Calculated properties

Ti₂Mo₂Ru (I4/mmm), (101) surface, top layer a half-occupied layer of Ru, then Mo
functional: r2SCAN
outer atoms move out from slab middle (Ru): -0.27 Å

Sc(NH₃)Br₃ (P1̄), (101) surface, top layer H, then H and Br
functional: r2SCAN+rVV10
outer atoms move out from slab middle (H): -0.01 Å